CaYAg2Sn2 (P-3m1, no. 164) / PET-MAD-S 1.6 (machine-learned potential) / formation energy: -0.6 eV/atom
Hf5Pt3 (P-4m2, no. 115) / MS-B86bl (remark: doubtful: it includes the strain energy of another functional's geometry) / formation energy: -0.8 eV/atom
Zr6CrAs2 (P-62m, no. 189) / optB88-vdW (remark: doubtful: it includes the strain energy of another functional's geometry) / formation energy: -0.6 eV/atom
Rb2K2ZnP2 (R-3m, no. 166) / PBEsol / formation energy: -0.4 eV/atom